* HCl/a-SiO$_2$ (4.1 F nm⁻²), non-dissociative adsorption, θ = 0.69 nm⁻²: rev-vdW-DF2//r2SCAN+rVV10 (remark: not checked against measurements; one small patch, and a learned potential made the glass; the surface is metastable, as it has a lower form) adsorption energy, defined as E(adsorbate/surface) − E(surface) − E(free adsorbate) -0.26 eV